Computed values

- orthorhombic ZnBa2P2 (Ibam, #72): r2SCAN volume 28.7 Å³ per atom
- Y5C18P4 (P321): r2SCAN+rVV10 volume 13.4 Å³ per atom